Simulation summary

Calculations on the band of the bend of OH bonded to Ru and Si (mixed with the rock of CH3 bonded to C; one mode per cell) at the reacting site after the step O-H* + Ru(EtCp)(dmpd) → O-Ru(dmpd)* + EtCpH (dmpd = 2,4-dimethylpentadienyl) on α-cristobalite SiO2(101) with a single-silanol density of 4.9 nm⁻² (in-plane cell area of 1.6 nm²) with PBEsol (remark: such values missed their lab check in r2SCAN+rVV10; the product may have lower forms) yield a harmonic frequency of 1033 cm⁻¹.